{"compound": "ordered FeSe0.5S1.5", "space_group": "Pm", "method": "r2SCAN shifted to the HSE06 gap", "n_b(589 nm)": 3.99, "refractive index at 589 nm at 15° to the c axis": 4.24, "refractive index at 589 nm in a direction 14° from the a axis": 4.55}
{"compound": "BaPb3Te4", "space_group": "Cmmm", "method": "r2SCAN+rVV10", "density of states effective mass for electrons [m₀]": 0.31, "CB effective density of states at 300 K [cm⁻³]": 4.3e+18, "energy separation between the two lowest conduction bands [eV]": 0.06, "hole eff. mass [m₀]": 0.53, "hole density-of-states effective mass [m₀]": 1.3, "N_V (300 K) [cm⁻³]": 3.8e+19}
{"compound": "Mg6InGa6", "space_group": "Immm", "method": "r²SCAN", "ΔH_f [eV/atom]": -0.06}
{"compound": "MgZn11Al", "space_group": "C2/m", "method": "r²SCAN", "ΔH_f [eV/atom]": 0.01}
{"compound": "Y4SiN3", "space_group": "P63/mmc", "method": "HSE", "calculated band gap [eV]": 0.00}
{"compound": "Sc2Pd2Zn", "space_group": "Immm", "method": "r²SCAN", "electronic density of states at the Fermi level N(E_F) [per eV per atom]": 0.63}
{"compound": "arsenic pentachloride (AsCl5)", "space_group": "Pmmn", "method": "r2SCAN+rVV10", "arsenic 4s occupation number per atom": 1.3, "centre of gravity of the occupied As 4s states with respect to the top of the valence band [eV]": -12.81, "arsenic 4p occupation number per atom": 2.4, "chlorine 3p occupation number per atom": 5.3, "centre of gravity of the occupied Cl 3p states with respect to the top of the valence band [eV]": -1.79}
{"compound": "BaLa2CdO5", "space_group": "I4/mcm", "method": "r²SCAN", "zz component of the Ba electric-field-gradient tensor in its principal axis system [×10²¹ V/m²]": -7.23, "EFG asymmetry parameter η at the Ba site": 0.00, "size of the Ba NMR quadrupolar coupling C_Q [MHz]": 41.3, "frequency of the uppermost Ba NQR line [MHz]": 20.6, "zz component of the La electric-field-gradient tensor in its principal axis system [×10²¹ V/m²]": -5.78, "EFG asymmetry parameter η at the La site": 0.84}
{"compound": "CsNaHgSe2", "space_group": "Cmme", "method": "r2SCAN+rVV10 shifted to the HSE06 gap", "photon energy at which the direct absorption coefficient reaches 1 μm⁻¹ [eV]": 3.22, "calculated absorption edge offset above E_g [eV]": 0.36, "photon energy at which the direct absorption coefficient reaches 10 μm⁻¹ [eV]": 3.60, "absorption coefficient at 589 nm from direct transitions [per μm]": 0.00, "photovoltaic efficiency limit of a 0.5 μm film from direct optical transitions [%]": 2.5}
{"compound": "Sc2CoCuC", "space_group": "P4/mmm", "method": "r²SCAN", "Bader volume averaged over Sc sites [Å³]": 10.9, "Bader volume averaged over Co sites [Å³]": 16.0, "Bader volume averaged over Cu sites [Å³]": 23.0, "Bader volume averaged over C sites [Å³]": 12.4}
{"compound": "Y5AlBi2", "space_group": "Pnma", "method": "r2SCAN+rVV10", "Bader volume averaged over Y sites [Å³]": 20.6, "Bader volume averaged over Al sites [Å³]": 39.3, "Bader volume averaged over Bi sites [Å³]": 43.6}
{"compound": "Na8P8O24·6H2O", "space_group": "P-1", "method": "r²SCAN", "energy above hull (E_hull) [meV per atom]": 30, "E_coh [eV/atom]": 4.55, "mass per unit volume [g cm⁻³]": 2.21}